crystal	space group	theory	magnetic moment [μB/atom]
LaPtGe	R32	r²SCAN	0.00